{"formula": "free pair of neutral carbon and bismuth atoms", "case": "lowest-energy state found, separate α and β spatial orbitals", "xc": "scalar-relativistic r2SCAN", "remark": "spin-contaminated, so the true ground state's may differ", "twice the total spin projection (2S_z) at 2 Å": 1}
{"formula": "a 5-atom Cu cluster on W(110)", "case": "lowest form found, unreacted with the surface", "xc": "r2SCAN+rVV10", "remark": "this method missed its lab check", "island binding energy per atom with respect to well-separated adatoms (> 0 if bound) [eV]": 0.24, "detachment energy of one atom to an isolated adatom [eV]": 0.32, "E_form per atom (vs. bulk metal) [eV]": -0.03, "Eb = (E_slab + n E_atom − E_cluster/slab)/n [eV]": 4.16, "fragmentation energy into adsorbed clusters of 3 and 2 atoms [eV]": 0.47}
{"formula": "amorphous SiO2 with 4.1 OH/nm²", "case": "band of the symmetric C-H stretch of CH3 bonded to N (2 modes per cell) at the reacting site after the step O-H* + O-Hf(C5H5)(NMe2)2* → (O)2Hf(C5H5)(NMe2)* + HNMe2 (earlier: HfCp(NMe2)3 binds at O-H and loses NMe2 as HNMe2), 1.5 nm² surface cell", "xc": "rev-vdW-DF2", "remark": "not checked against measurements; one small patch, and a learned potential made the glass; the product may have lower forms", "IR intensity per cell with the field normal to the surface [km/mol]": 110}
{"formula": "elementary step *CO2 → *CO + *O on tetragonal-phase MoSi2(110) with mixed Mo/Si termination", "xc": "optB88-vdW//rev-vdW-DF2", "remark": "the same calculation in rev-vdW-DF2 missed its lab check", "reaction barrier measured from the adsorbed reactant [eV]": 0.22, "saddle-point energy with respect to the gaseous reactant [eV]": -0.72}